Simulation summary

orthorhombic Ba2PdSi [Amm2] was studied in r²SCAN, where its formation energy equals -0.6 eV per atom. rhombohedral NiO24P6Ti3V2 [R3] was studied in r2SCAN+U, where its electron effective mass equals 13.00 m0. Within r²SCAN, CdZnGe2As4 [I-4] is found to have a band gap pressure coefficient of 90.2 meV/GPa, a computed bandgap volume deformation potential αV of -5.89 eV, a computed logarithmic volume derivative of the minimum direct bandgap of -5.89 eV and an inverse volume compressibility of 65.3 GPa. Within r2SCAN+rVV10, MnFeTe4 [C2/m] is found to have a computed energy gap of 0.0 eV. ScCrV2O6 [P1] was studied in r2SCAN+U, where its bulk modulus divided by modulus of rigidity equals 2.31, its longitudinal acoustic velocity equals 8.45 km s⁻¹, its transverse sound velocity equals 4.42 km s⁻¹, its Debye-averaged speed of sound equals 4.95 km s⁻¹, its θD equals 674 K and its amorphous limit of the lattice thermal conductivity equals 2.0 W/m·K. tetragonal Al2FeHf2Ir2Ni [P-4m2] was studied in r²SCAN, where its shear modulus μ equals 72.2 GPa, its modulus of elasticity equals 193 GPa, its Poisson coefficient equals 0.33, its ρ equals 12.8 g cm⁻³, its inverse volume compressibility equals 192 GPa and its universal anisotropy equals 1.1. orthorhombic BCV2 [Cmcm] was studied in r²SCAN, where its perceptual lightness L* equals 78, its color coordinate a* equals 3, its b* value equals 6 and its chroma (C*ab) equals 7. rhombohedral Be2F8K2Pb [R-3m] was studied in r²SCAN, where its band gap pressure coefficient equals 5.1 meV/GPa, its computed bandgap volume deformation potential αV equals -0.25 eV, its computed logarithmic volume derivative of the minimum direct bandgap equals -0.43 eV and its inverse volume compressibility equals 49.6 GPa. Tb2B2C3 [Cmmm] was studied in r²SCAN, where its bare plasma frequency ωpl equals 3.40 eV, its root mean square (RMS) electron velocity on the Fermi surface equals 6.11 ×10⁵ m/s, its ρ·λ equals 28.4 ×10⁻¹⁶ Ω m², its lowest Drude plasma frequency equals 3.20 eV, its plasma frequency along the direction where it is highest equals 3.49 eV and its best-axis ρλ equals 25.4 ×10⁻¹⁶ Ω m². Within r2SCAN+rVV10, triclinic C6H5AsN2S2 [P-1] is found to have a mh* at 19° from [1−1−1] of 1.7 m0, a mh* at 24° from [111] of 1.7 m0 and a mh* at 9° from [01−1] of 7.6 m0. DyPt4In [F-43m] was studied in r²SCAN, where its Vzz at the Dy nucleus equals 0.00 ×10²¹ V/m² and its Vzz at the In nucleus equals 0.00 ×10²¹ V/m². orthorhombic CsNpScSe5 [Cmcm] was studied in r2SCAN+rVV10, where its effective density of states in the valence band at 300 K equals 8.8e+18 per cm³, its separation of the two highest valence bands in the VBM spin channel equals 0.41 eV and its energy offset to the valence-band maximum of the other spin channel equals 0.58 eV.